{"formula": "Cu(acac)2 adsorbed on Al-terminated θ-CuAl2(001) precovered with 5.5 C2H5 per nm²", "case": "1.83 nm² cell, acac: acetylacetonate", "xc": "rev-vdW-DF2", "remark": "the surface itself rearranges; the layer rearranges into a higher form than its reference, and a lower one may exist; an adsorbed state may be short-lived; it may split as it lands", "shortest bond between an Cu atom of the adsorbate and an Cu atom of the surface [angstrom]": 2.38, "d_min(Cu–Al), adsorbate Cu to surface Al [angstrom]": 2.48, "d_min(C–Al), adsorbate C to surface Al [angstrom]": 2.09, "d_min(O–Al), adsorbate O to surface Al [angstrom]": 1.80, "maximum C–O bond distance in the adsorbate [angstrom]": 1.51}